## CsRb2Au3Bi2 (R-3m)
DFT (LDA) results
remark: doubtful
hole mass (harmonic mean over directions): 0.347 m_e